Simulation summary

| formula | symmetry | system | theory | remark | density of states within about 0.2 eV of the Fermi level [states/eV per atom] |
|---|---|---|---|---|---|
| Cs2GeCS | P-6m2 | (11-20) surface, 3.6 Å film | PBE+D3(BJ) | doubtful | 1.435 |